{"formula": "trigonal SrGaNpO6", "sg": "No. 163", "xc": "r2SCAN meta-GGA", "distance to the next valence band [eV]": 0.03}
{"formula": "SrIr2Sn2", "sg": "I4/mmm", "xc": "r2SCAN meta-GGA", "permittivity at 633 nm (ε1)": 0.23, "permittivity at 633 nm (ε2)": 15}
{"formula": "rhombohedral Ca2Ni15Cu2", "sg": "No. 166", "xc": "r2SCAN meta-GGA", "mean Bader basin volume (Ca) [Å³]": 12.1, "mean Bader basin volume (Ni) [Å³]": 12.6, "mean Bader basin volume (Cu) [Å³]": 11.6}
{"formula": "trigonal Hf3Rh2Ir", "sg": "No. 164", "xc": "r2SCAN meta-GGA", "wavelength (dip in reflectance) [nm]": 520, "reflectance (dip in reflectance) [%]": 29}
{"formula": "cubic VRuIrGa", "sg": "No. 216", "xc": "r²SCAN + spin-orbit coupling", "orbital moments (spins along a, V) [μB]": 0.017, "orbital moments (spins along a, Ru) [μB]": 0.015, "orbital moments (spins along a, Ir) [μB]": 0.025}
{"formula": "cubic Dy3AlC", "sg": "No. 221", "xc": "r2SCAN meta-GGA", "elastic constant (C11) [GPa]": 185, "elastic constant (C12) [GPa]": 33.5, "elastic constant (C44) [GPa]": 64.4}
{"formula": "monoclinic Li4MnSi2S7", "sg": "No. 9", "xc": "r²SCAN shifted to the HSE06 gap", "refractive index at long wavelengths": 2.04, "electronic permittivity": 4.16, "refractive index at 589 nm": 2.09, "birefringence at long wavelengths": 0.025, "birefringence at 589 nm": 0.031, "Abbe number": 26}
{"formula": "tetragonal TiPd5Au2", "sg": "No. 139", "xc": "r2SCAN meta-GGA", "mean Bader basin volume (Ti) [Å³]": 9.5, "mean Bader basin volume (Pd) [Å³]": 15.9, "mean Bader basin volume (Au) [Å³]": 17.5}